* orthorhombic CsDyTe3Zn (Cmcm, #63): DFT (r2SCAN) density 5.60 g/cm³, energy above competing phases -23 meV/atom [experiment: density 5.803 g/cm³ (orthorhombic, 153 K, calculated from X-ray cell)]
* orthorhombic Dy2Pd2Si3 (Cmcm, #63): DFT (r2SCAN) density 8.24 g/cm³, energy above competing phases 27 meV/atom, states at Fermi level 0.41 per eV per atom
* orthorhombic In2PbS4 (Pnma, #62): r2SCAN+rVV10 density 6.04 g/cm³, energy above competing phases -7 meV/atom, cohesive energy 3.73 eV/atom [experiment: In2PbS4 (monoclinic): density 5.23 g/cm³ (calculated from X-ray cell)]
* tetragonal As8Ca3MgO32Zr4 (I-42m, #121): B3LYP density 4.52 g/cm³, energy above competing phases 44 meV/atom
* cubic AlAu2Ti (Fm-3m, #225): DFT (r2SCAN) density 11.78 g/cm³, energy above competing phases 33 meV/atom, states at Fermi level 0.44 per eV per atom
* rhombohedral O6ScY3 (R-3, #148): DFT (r2SCAN) density 4.80 g/cm³, energy above competing phases -5 meV/atom, cohesive energy 7.22 eV/atom
* tetragonal ordered Hg0.8Cd0.2Se (I-4m2, #119): r2SCAN+rVV10 density 7.53 g/cm³, energy above competing phases 22 meV/atom, cohesive energy 2.11 eV/atom
* rhombohedral CdGa4Sb4Te (R3m, #160): DFT (r2SCAN) density 5.57 g/cm³, energy above competing phases 22 meV/atom, cohesive energy 2.77 eV/atom
* orthorhombic BaEr2Te4 (Pnma, #62): r2SCAN+rVV10 density 6.75 g/cm³, energy above competing phases -42 meV/atom
* Nb3B4 (Immm): DFT (r2SCAN) density 7.30 g/cm³, energy above competing phases -6 meV/atom, cohesive energy 7.13 eV/atom, states at Fermi level 0.28 per eV per atom [experiment: density 7.3 g/cm³]
* antiperovskite Sc3InN (Pm-3m): DFT (r2SCAN) density 4.95 g/cm³, energy above competing phases -86 meV/atom, cohesive energy 5.13 eV/atom, states at Fermi level 0.47 per eV per atom
* Rb2Zn3SiAs4 (C222): r2SCAN+rVV10 density 4.85 g/cm³, energy above competing phases -4 meV/atom, cohesive energy 2.83 eV/atom